Formula  Theory  Remark  Result
a single Mo adatom on W(110) with Ga in a quarter of its top layer  r²SCAN+rVV10  not checked against measurements; the added element's arrangement is assumed  hopping diffusion barrier E_hop along the lowest-barrier direction 1.457 eV
Ru adatom on bare TaC(100)  RPBE  the same calculation in r2SCAN+rVV10 missed its lab check on barriers  hopping diffusion barrier E_hop along the lowest-barrier direction 0.248 eV
adsorbed W monomer on TiN(111) precovered with one monolayer of O in the positions of the next N atoms  r²SCAN+rVV10  this method missed its lab check on barriers; an idealized termination  hopping diffusion barrier E_hop along the lowest-barrier direction 1.340 eV
a single Mo adatom on one layer of pseudomorphic W on Ru(0001)  r²SCAN+rVV10  not checked against measurements; the added element's arrangement is assumed  hopping diffusion barrier E_hop along the lowest-barrier direction 0.256 eV
isolated Ru adatom on Cu(111) with 25% Mg in the top layer  PBEsol  not checked against measurements; functionals disagree on its spin; the added element's arrangement is assumed  hopping diffusion barrier E_hop along the lowest-barrier direction 0.875 eV; activation energy for adatom exchange with a surface atom 0.890 eV
a single Mo adatom on one layer of pseudomorphic Cu on Rh(111)  r²SCAN+rVV10  not checked against measurements; the adatom is metastable, as it's lower once it enters or rearranges the surface; it may sink or react before it hops; it's partly embedded in the top layer; the slab's magnetism may be an artefact; the added element's arrangement is assumed  hopping diffusion barrier E_hop along the lowest-barrier direction 0.605 eV
isolated Ru adatom on Ta(110) with 25% Zn in the top layer  r²SCAN+rVV10  not checked against measurements; the added element's arrangement is assumed  hopping diffusion barrier E_hop along the lowest-barrier direction 1.204 eV; activation energy for adatom exchange with a surface atom 0.974 eV
Pd_1 on Co(0001)  RPBE  the same calculation in r2SCAN+rVV10 missed its lab check on barriers  hopping diffusion barrier E_hop along the lowest-barrier direction 0.101 eV
Cl_1 on Al(111)  PBEsol  the same calculation in r2SCAN+rVV10 missed its lab check on barriers  hopping diffusion barrier E_hop along the lowest-barrier direction 0.100 eV
single Cu adatom on monolayer MoS2 under 3% of biaxial tension  HSE06//r²SCAN+rVV10  the same calculation in r2SCAN+rVV10 missed its lab check on barriers; the program warned about an electronic state; may depend on the cell and k-mesh  hopping diffusion barrier E_hop along the lowest-barrier direction 0.368 eV
C_1 on Ir(111)  r²SCAN+rVV10  this method missed its lab check on barriers  hopping diffusion barrier E_hop along the lowest-barrier direction 0.751 eV
a single Ru adatom on Mo(110) with Cu in a quarter of its top layer  r²SCAN+rVV10  not checked against measurements; the added element's arrangement is assumed  hopping diffusion barrier E_hop along the lowest-barrier direction 0.976 eV; activation energy for adatom exchange with a surface atom 1.056 eV
single Rh adatom on bare wurtzite ZnO(10-10)  rev-vdW-DF2  the same calculation in r2SCAN+rVV10 missed its lab check on barriers  hopping diffusion barrier E_hop along the lowest-barrier direction 0.287 eV; hopping barrier in the direction with the second-lowest diffusion barrier 1.012 eV
Co adatom on bare GaN(10-10)  r²SCAN+rVV10  this method missed its lab check on barriers; a lower route may have been missed; functionals disagree on its spin  hopping diffusion barrier E_hop along the lowest-barrier direction 0.449 eV